Computed values

1. Ba2CaFeO6 (110) surface (Fm-3m), 8.7 Å thick film: GGA-PBEsol net magnetic moment 0.40 μB/atom
2. FePdNi4 (110) surface (C2/m), 9.6 Å thick film: GGA-PBEsol net magnetic moment 0.97 μB/atom
3. RhNi4 (I4/m): MVS net magnetic moment 0.82 μB/atom
4. Co2Ag (10-11) surface (P-3m1), 4.5 Å thick film: r²SCAN net magnetic moment 1.28 μB/atom
5. CrPt3 (P63/mmc), (0001) surface, 4.5 Å film: r²SCAN+rVV10 net magnetic moment 0.88 μB/atom
6. CoNi4 (I4/m), (101) surface, 8.8 Å film: r²SCAN net magnetic moment 0.99 μB/atom
7. CoPt3Ni2 (010) surface (Cmmm), 11.4 Å thick film: GAM net magnetic moment 0.82 μB/atom
8. Fe5Rh, (100)-oriented film, ca. 13 Å thick: HSE net magnetic moment 2.63 μB/atom
9. KMnTe2 (I-4m2): r²SCAN net magnetic moment 1.00 μB/atom
10. Fe5Ga (100) surface (C2/m), 10.4 Å thick film: HSE net magnetic moment 2.39 μB/atom
11. CmO2 (Fm-3m): GGA-PBEsol net magnetic moment 2.00 μB/atom
12. potassium chromite (11-20) surface (P6_3/mmc), 4.6 Å thick film: r²SCAN+rVV10 (remark: not the ground state) net magnetic moment 0.75 μB/atom
13. Y3MnAl3Ge2 (10-10) surface (P-62m), 17.9 Å thick film: HSE (remark: not the ground state) net magnetic moment 0.35 μB/atom
14. Ti4Ir2Co (R-3m): DFT-LDA net magnetic moment 0.04 μB/atom
15. Co4Ni3 (Immm): r²SCAN+rVV10 net magnetic moment 1.37 μB/atom
16. FeRh4ZnPb2 (P4/mmm): BEEF-vdW net magnetic moment 0.49 μB/atom
17. Ti4CoAl3 (010) surface (Cm), 4.5 Å thick film: r²SCAN+rVV10 net magnetic moment 0.58 μB/atom
18. Fe3SnGe (10-11) surface (R-3m), 8.5 Å thick film: r²SCAN net magnetic moment 1.52 μB/atom
19. iron monoboride (100) surface (Cmcm), 5.7 Å thick film: GGA-PBEsol net magnetic moment 0.71 μB/atom
20. InCrS3 (Cmc2_1), nanosheet, thickness of 2 layers: rVV10 net magnetic moment 0.60 μB/atom
21. Mn2IrO4 (Cmmm): rSCAN net magnetic moment 1.28 μB/atom
22. MnNi5 (10-10) surface (P-62m), 7.4 Å thick film: optB88-vdW net magnetic moment 1.11 μB/atom
23. MnAg3S4 (I-42m), (100) surface, 14.0 Å film: DFT-LDA net magnetic moment 0.25 μB/atom
24. Co3Ag2Cu2 (11-20) surface (R3m), 5.2 Å thick film: r²SCAN net magnetic moment 0.84 μB/atom
25. KFe2Se3 (Cmcm), (110) surface, 6.9 Å film: r²SCAN net magnetic moment 0.83 μB/atom
26. Zr2Co3Al (10-10) surface (P6_3/mmc), 4.4 Å thick film: r²SCAN net magnetic moment 0.49 μB/atom
27. gamma-MnO2 (C2/m), (001) surface, 6.0 Å film: r²SCAN (remark: not the ground state) net magnetic moment 1.00 μB/atom
28. MoCo2Pt, (100) film, about 7 Å thick: r²SCAN net magnetic moment 0.76 μB/atom
29. InNiO3 (R3c): r²SCAN net magnetic moment 0.20 μB/atom
30. VNbO4 (110) surface (C2/c), 8.8 Å thick film: HSE net magnetic moment 0.33 μB/atom
31. BaAgCrTe3 (P2_1/m): GGA-PBEsol net magnetic moment 0.50 μB/atom
32. PtV2Se6 (C2/m), nanosheet, layer count 1: HSE06+D3(BJ) net magnetic moment 0.25 μB/atom